Computed values

r2SCAN predicts that the (110) surface of lead magnesium cadmium telluride PbMg₁₂Cd₃Te₁₆ (I-43m) has a surface energy per unit area of 0.3 J/m2.
HSE06 gives the lutetium tungsten nitride LuWN₃ (C2/c) a theoretical band gap of 3.1 eV.
r²SCAN+rVV10 gives the scandium indium selenide Sc₂InSe (P4/nmm) a net spin moment of 0.0 Bohr magnetons per atom.
r2SCAN gives SrGeO₃ (P-1) a volumetric mass density of 4.59 g/cm3, an E_compound − E_competing phases of -40 meV atom⁻¹ and a crystal binding energy relative to isolated atoms of 5.36 eV atom⁻¹. Measurements on SrGeO3 (P-1) find a density of 4.47 g/cm³ (triclinic, direct density measurement).
r2SCAN predicts that the lanthanum gallium ruthenium oxide La₇Ga₁₆RuO₃₆ (P1) has a volumetric mass density of 5.97 g/cm3, an E_compound − E_competing phases of 75 meV atom⁻¹ and a crystal binding energy relative to isolated atoms of 5.51 eV atom⁻¹.
r²SCAN+rVV10 gives Cu2In2TeS3 (C2) a ΔHf of -0.5 eV atom⁻¹.
r²SCAN+rVV10 predicts that orthorhombic perovskite ZrCaO₃ has a volumetric mass density of 4.65 g/cm3 and a crystal binding energy relative to isolated atoms of 7.00 eV atom⁻¹. In the lab, it shows a density of 4.621 g/cm³ (perovskite type, X-ray cell volume).
r2SCAN gives intermetallic ScMn₂Ga₅ (I4/mmm) a mean atomic volume of 16 Å^3/atom.
vdW-DF3-opt2 gives the (0001) surface of InSb₂Te₄ (R-3m) a vacuum work function of 4.9 eV.
HSE06 predicts that trirutile WNbLiO₆ has a theoretical band gap of 3.9 eV.
derived from the study of a defect (r²SCAN, against HSE06's band edges), and from the study of self-trapping (r²SCAN, with the carrier's self-interaction removed) gives the H interstitial in moganite-type AlPO₄ (P2/c) a reaction energy for replacement of a hole by a proton of -1.25 eV.
r²SCAN+D4 gives the (010) surface of Si₂Te (Cmcm) a vacuum work function of 4.1 eV.
r2SCAN gives the barium nickel silicide BaNi₃Si₂ (C2/m) a mean atomic volume of 17 Å^3/atom.
r2SCAN gives Ti16SiC8As7 (P-6m2) a B0 of 179 GPa.
r2SCAN predicts that a dilute Ag dopant in hafnium molybdenum nitride Hf₅MoN₆ (C2/m) has an E_sol(Ag) of 1.05 eV, a ΔH_sol(Ag) at saturation of 1.05 eV and a misfit volume of Ag of 3.3 Å³.
r2SCAN gives the strontium neodymium aluminum oxide SrNd₂Al₂O₇ (I4/mmm) (remark: 4f moments left out) a net spin moment of 0.0 Bohr magnetons per atom.
r2SCAN gives the scandium zirconium oxide Sc₄ZrO (R-3m) a volumetric mass density of 4.01 g/cm3, an E_compound − E_competing phases of 37 meV atom⁻¹, a crystal binding energy relative to isolated atoms of 5.15 eV atom⁻¹ and a DOS at EF of 0.74 per eV per atom.
HSE06 predicts that the potassium thallium praseodymium telluride K₃TlPr₄Te₈ (R-3m) (remark: 4f levels left out) has a theoretical band gap with SOC of 1.58 eV.
r2SCAN gives V₂GeN (P6₃/mmc) a net spin moment of 0.0 Bohr magnetons per atom.
r2SCAN predicts that the potassium lutetium zinc selenide KLuZnSe₃ (Cmcm) has a net spin moment of 0.0 Bohr magnetons per atom.
the study of a defect (r²SCAN, against HSE06's band edges) predicts that the Al interstitial in orthorhombic Mo₃Sc₂O₁₂ has an E_f(defect) at EF = (EV + EC)/2 for the most favorable chemical potentials of 0.70 eV and a formation energy of the interstitial with the Fermi level at midgap, referenced to the pure element of -4.04 eV.
r2SCAN predicts that the (100) surface of titanium indium nitride Ti₃InN (Pm-3m) has an E_ads(Cl) from r2SCAN of -2.753 eV.
r²SCAN+rVV10 predicts that the (211) surface of lanthanum indium germanide La₃In₄Ge (I4/mcm) has a surface energy per unit area of 1.1 J/m2.
HSE06, as a correction to r²SCAN+rVV10 predicts that the (11-1) surface of K3BP2 (C2/c) (remark: about 0.9 eV less on a face of like energy) has an ionisation energy calculated with HSE06 of 3.42 eV and an electron affinity χ calculated with HSE06 of 0.97 eV.